Computed values

According to r²SCAN, the ordered Rb₀.₅K₀.₅Br₀.₅I₀.₅(1 1 0) surface [P4/mmm, No. 123] (13.8 Å slab) has a theoretical direct band gap of 4.729 eV.
At the r2SCAN+D4 level, a two-dimensional (2D) nanosheet of Te₂Se [R3m, No. 160] (1-layer slab) shows a ΔEf of 0.1 eV per atom.
According to SCAN+rVV10, the Ag₂TlAsS₄(0 1 0) surface [I222, No. 23] (10.2 Å slab) has a CBM depth below vacuum of 4.2 eV.
At the r²SCAN level, ZnHfN₂ [Fdd2, No. 43] shows a cell volume per atom of 13 A^3/atom.
According to HSE, the Zr₂Co₃Si₄(1 1 0) surface [Cmce, No. 64] (7.2 Å slab) has a work function φ of 4.4 eV.
At the HSE level, the Zr₂WVC₄(11-20) surface [R3m, No. 160] (7.9 Å slab) shows a near-Fermi-level density of states (DOS, window half-width ≈ 0.2 eV) of 0.261 states/eV per atom.
According to SevenNet-0 (machine-learned potential), YPdAuIn [F-43m, No. 216] has a cell volume per atom of 21 A^3/atom.
According to PET-OMAD-S (machine-learned potential), Mg₆Ir₂Rh [P-3m1, No. 164] has a G_VRH of 45.66 GPa, a polycrystalline Young's modulus (Hill) of 117.2 GPa, an elastic stiffness coefficient c11 of 174.4 GPa, an elastic stiffness coefficient c12 of 72.85 GPa, an elastic stiffness coefficient c13 of 38.92 GPa and an elastic stiffness coefficient c33 of 166.1 GPa.